TlWO3 in #221 / r2SCAN, for the best-conducting or the mean polarisation / lowest plasmon energy for the electric field along the most conductive direction or averaged over directions: 1.85 eV
Be2GeO4 in #2, temperature: 300, bands: hse06, carriers: electrons, doping: 19 / strained cells' stresses (r2SCAN) / longitudinal modulus M passed to AMSET: 279 GPa
BePdS2 in #115 / r2SCAN meta-GGA / formation enthalpy: -0.83 eV atom⁻¹
ErGa2 in Imma / a learned potential, Reuss's bound at 300 K, on a structure that the potential relaxed and DFT didn't / MLIP-predicted bulk modulus (Reuss average) at 300 K: 78.2 GPa
Sr2PdTiO6 in #12 / GGA-PBEsol / static relative permittivity: 42.6
francium hydride in #221 / r2SCAN+rVV10 / V/N: 29.3 Å³ per atom
tetragonal sodium borohydride in #137, gap: G0W0 / the Bethe-Salpeter equation (on r2SCAN's bands) / BSE-calculated electron–hole binding energy of the lowest-lying spin-singlet exciton: 1.370 eV / E(first bright exciton) − E(S_1): 232 meV / energy of the first non-dark singlet exciton relative to the lowest singlet: 232 meV / first bright exciton's total oscillator strength: 13.82 per nm³ / lowest bright exciton oscillator strength for optimally polarised light: 20.7 per nm³ / exciton singlet–triplet splitting: 432.7 meV
RaB2C2 in #140 / r2SCAN meta-GGA / formation enthalpy: -0.19 eV atom⁻¹